Calculated properties

According to PET-MAD-S 1.6 (machine-learned potential), Cs2AgAuSe2 (space group P-6m2) has an elastic constant C44 of 14.06 GPa, a Poisson's ratio (Hill average) of 0.269, a longitudinal speed of sound in a polycrystal of 2.920 km/s, a transverse speed of sound in a polycrystal of 1.643 km/s and an elastic Debye temperature of 171.1 K.
At the HISS level, V2CrTi (space group P4/mmm, #123) shows an elastic constant C44 of -76.46 GPa.
According to PET-OMAD-S (machine-learned potential), CuGa2Te4 (space group I-42m, #121) (I-42m before relaxation) has an elastic constant C44 of 23.40 GPa, an energy relative to the Fmm2 structure of 0.00 meV/atom, a Poisson's ratio (Hill average) of 0.312, a longitudinal speed of sound in a polycrystal of 3.040 km/s, a transverse speed of sound in a polycrystal of 1.588 km/s and an elastic Debye temperature of 174.0 K.
At the MACE-MPA-0 (machine-learned potential) level, Ba4Zr3O10 (space group I4/mmm, #139) shows an elastic constant C44 of 55.58 GPa, a Poisson's ratio (Hill average) of 0.273, a longitudinal speed of sound in a polycrystal of 6.065 km/s, a transverse speed of sound in a polycrystal of 3.387 km/s and an elastic Debye temperature of 442.5 K.